Calculated properties

[r2SCAN] tetragonal Sc5Ag (space group P4/mmm): average Bader volume of Sc = 20.9 Å3, average Bader volume of Ag = 30.6 Å3
[r2SCAN] monoclinic Ra2Cu2O3 (space group C2/m): average Bader volume of Ra = 31.7 Å3, average Bader volume of Cu = 22.5 Å3, average Bader volume of O = 16.8 Å3
[r2SCAN] CeSmN2 (space group R-3m): average Bader volume of Ce = 17.7 Å3, average Bader volume of Sm = 16.6 Å3, average Bader volume of N = 15.2 Å3
[r2SCAN+rVV10] (NO2)ClO4 (space group C2/c): average Bader volume of N = 6.3 Å3, average Bader volume of Cl = 5.4 Å3, average Bader volume of O = 14.9 Å3
[r2SCAN+rVV10] trigonal Bi3Te2Se (space group P-3m1): average Bader volume of Bi = 29.6 Å3, average Bader volume of Te = 40.3 Å3, average Bader volume of Se = 30.7 Å3
[r2SCAN] trigonal Hf3AuCN (space group P-3m1): average Bader volume of Hf = 12.3 Å3, average Bader volume of Au = 25.5 Å3, average Bader volume of C = 13.8 Å3, average Bader volume of N = 12.3 Å3
[r2SCAN] orthorhombic NiRh4Zn3 (space group Pmmm): average Bader volume of Ni = 10.4 Å3, average Bader volume of Rh = 15.8 Å3, average Bader volume of Zn = 10.3 Å3
[r2SCAN] orthorhombic Rb2O2 (rubidium peroxide) (space group Cmce): average Bader volume of Rb = 26.2 Å3, average Bader volume of O = 16.5 Å3
[r2SCAN+rVV10] monoclinic GeTaSe4 (space group C2/m): average Bader volume of Ge = 14.1 Å3, average Bader volume of Ta = 13.3 Å3, average Bader volume of Se = 28.2 Å3
[r2SCAN+U] tetragonal Sr2MnTiO6 (space group P4/mmm): average Bader volume of Sr = 15.0 Å3, average Bader volume of Mn = 6.5 Å3, average Bader volume of Ti = 6.6 Å3, average Bader volume of O = 11.9 Å3
[r2SCAN] monoclinic FrLi5(BO3)2 (space group C2/c): average Bader volume of Fr = 40.9 Å3, average Bader volume of Li = 3.0 Å3, average Bader volume of B = 1.7 Å3, average Bader volume of O = 17.7 Å3
[r2SCAN] trigonal Ag4Ga2Al3 (space group P3m1): average Bader volume of Ag = 19.0 Å3, average Bader volume of Ga = 18.3 Å3, average Bader volume of Al = 13.3 Å3
[r2SCAN+rVV10] monoclinic K2SiO2(OH)2·5H2O (space group P21): average Bader volume of K = 19.6 Å3, average Bader volume of H = 1.7 Å3, average Bader volume of Si = 2.8 Å3, average Bader volume of O = 17.9 Å3
[r2SCAN] tetragonal HfNi4Zn8 (space group I4/mmm): average Bader volume of Hf = 15.0 Å3, average Bader volume of Ni = 12.8 Å3, average Bader volume of Zn = 13.2 Å3
[r2SCAN] BaCuVS3 (space group Cmcm): average Bader volume of Ba = 24.8 Å3, average Bader volume of Cu = 11.7 Å3, average Bader volume of V = 10.5 Å3, average Bader volume of S = 24.7 Å3
[r2SCAN] Mg8Zn2In (space group C2/m): average Bader volume of Mg = 10.9 Å3, average Bader volume of Zn = 48.9 Å3, average Bader volume of In = 53.0 Å3
[r2SCAN] tetragonal YPd5In2 (space group I4/mmm): average Bader volume of Y = 13.7 Å3, average Bader volume of Pd = 18.8 Å3, average Bader volume of In = 15.6 Å3
[r2SCAN] Sr2CaPd4Sb3 (space group P-4m2): average Bader volume of Sr = 20.1 Å3, average Bader volume of Ca = 13.9 Å3, average Bader volume of Pd = 24.8 Å3, average Bader volume of Sb = 28.7 Å3
[r2SCAN] Cu2CrTi3S8 (space group R-3m): average Bader volume of Cu = 13.3 Å3, average Bader volume of Cr = 9.7 Å3, average Bader volume of Ti = 9.0 Å3, average Bader volume of S = 22.9 Å3
[r2SCAN] Ca2LaNi3Pt6 (space group R-3m): average Bader volume of Ca = 12.5 Å3, average Bader volume of La = 20.1 Å3, average Bader volume of Ni = 12.6 Å3, average Bader volume of Pt = 20.8 Å3
[r2SCAN+rVV10] (NH4)2CrO4 (space group C2/m): average Bader volume of N = 15.7 Å3, average Bader volume of H = 2.4 Å3, average Bader volume of Cr = 7.3 Å3, average Bader volume of O = 17.1 Å3
[r2SCAN+U] monoclinic Ag2CuNiF6 (space group P21/c): average Bader volume of Ag = 17.8 Å3, average Bader volume of Cu = 8.6 Å3, average Bader volume of Ni = 8.4 Å3, average Bader volume of F = 11.6 Å3
[r2SCAN+rVV10] monoclinic CsRbSnTe2Se (space group C2/m): average Bader volume of Cs = 42.6 Å3, average Bader volume of Rb = 31.3 Å3, average Bader volume of Sn = 24.7 Å3, average Bader volume of Te = 54.7 Å3, average Bader volume of Se = 49.2 Å3
[r2SCAN] rhombohedral Mg2Ni3Cu (space group R-3m): average Bader volume of Mg = 5.7 Å3, average Bader volume of Ni = 16.9 Å3, average Bader volume of Cu = 16.2 Å3
[r2SCAN+U] monoclinic Ba5Co5O14 (space group C2): average Bader volume of Ba = 22.1 Å3, average Bader volume of Co = 7.7 Å3, average Bader volume of O = 13.0 Å3
[r2SCAN] monoclinic Er2Fe12P7 (space group Pm): average Bader volume of Er = 13.8 Å3, average Bader volume of Fe = 10.7 Å3, average Bader volume of P = 15.7 Å3
[r2SCAN] Ca2NiAg (space group Amm2): average Bader volume of Ca = 15.8 Å3, average Bader volume of Ni = 30.8 Å3, average Bader volume of Ag = 33.9 Å3
[r2SCAN+rVV10] monoclinic RbZrCl5 (space group C2/c): average Bader volume of Rb = 28.8 Å3, average Bader volume of Zr = 11.8 Å3, average Bader volume of Cl = 32.3 Å3
[r2SCAN] LiGeSbO5 (space group C2/c): average Bader volume of Li = 3.8 Å3, average Bader volume of Ge = 7.5 Å3, average Bader volume of Sb = 8.7 Å3, average Bader volume of O = 14.7 Å3
[r2SCAN] rhombohedral Na4TlCe3S8 (space group R-3m): average Bader volume of Na = 9.7 Å3, average Bader volume of Tl = 23.1 Å3, average Bader volume of Ce = 19.7 Å3, average Bader volume of S = 33.5 Å3
[r2SCAN+rVV10] C9H20N4 (space group Cmc21): average Bader volume of C = 8.3 Å3, average Bader volume of H = 6.0 Å3, average Bader volume of N = 13.6 Å3
[r2SCAN] MoAl (space group Fd-3m): average Bader volume of Mo = 20.1 Å3, average Bader volume of Al = 9.7 Å3